Calculated properties

[DFT (PBEsol)] Ru2RhAl3 (P-3m1, No. 164), (10-10) face, 10.9 Å thin film: surface energy = 2.91 J/m2
[r2SCAN meta-GGA] TiNbRu2 (P4/mmm, No. 123), (110) face, 6.5 Å thin film: surface energy = 2.46 J/m2
[r2SCAN meta-GGA] Ag2In3Bi (Fmm2, No. 42), (110) face, 9.9 Å thin film: surface energy = 0.47 J/m2
[HSE06 hybrid DFT] HfTi4C2N3 (I4mm), (110) surface, 8.6 Å film (remark: doubtful: it includes the strain energy of another functional's geometry): surface energy = 1.46 J/m2
[HISS] Ti4Ir2Co (R-3m, No. 166), (10-11) face, 10.9 Å thin film (remark: doubtful: it includes the strain energy of another functional's geometry): surface energy = 2.30 J/m2
[N12] HfNb3CN2 (Imm2, No. 44), (010) face, 11.1 Å thin film (remark: doubtful: it includes the strain energy of another functional's geometry): surface energy = 1.85 J/m2
[r2SCAN meta-GGA] CoCu5Al (R3m, No. 160), (11-20) face, 3.8 Å thin film: surface energy = 1.75 J/m2
[DFT (PBEsol)] KLuO2 (P63/mmc, No. 194), (11-20) face, 6.7 Å thin film: surface energy = 1.06 J/m2
[DFT (PBEsol)] CrGa2Sb2 (Ibam, No. 72), (010) face, 17.5 Å thin film: surface energy = 0.50 J/m2
[DFT (PBEsol)] Hf2AgZn2 (P4/mbm, No. 127), (100) face, 10.0 Å thin film: surface energy = 2.08 J/m2
[DFT (PBEsol)] SrMg2Au4Al (R-3m, No. 166), (10-10) face, 5.2 Å thin film: surface energy = 0.92 J/m2
[r2SCAN meta-GGA] Sn6AsTe3S2 (C2/m, No. 12), (010) face, 19.1 Å thin film: surface energy = 0.18 J/m2
[DFT (PBEsol)] TaRuRhGe (I-4m2, No. 119), (100) face, 8.0 Å thin film: surface energy = 2.55 J/m2
[r2SCAN meta-GGA] Nb2AuC (R3m), (11-20) surface, 4.7 Å film: surface energy = 2.22 J/m2
[MS1] Hf2TiN2 (C2/m, No. 12), (001) face, 22.5 Å thin film (remark: doubtful: it includes the strain energy of another functional's geometry): surface energy = 2.40 J/m2
[r2SCAN meta-GGA] LiYF4 (I41/a, No. 88), (001) face, 5.3 Å thin film: surface energy = 0.81 J/m2